Computed values

r2SCAN run on OsRuRh8 (P2/m) finished: mean interatomic distance between ruthenium and its 12 nearest neighbouring atoms = 2.676 angstrom, mean interatomic distance between osmium and its 12 nearest neighbouring atoms = 2.674 angstrom
HSE06 run on Y₈P₃Se₄S (R3̄m) finished: DOS near EF (about ±0.4 eV) = 0.292 states/eV per atom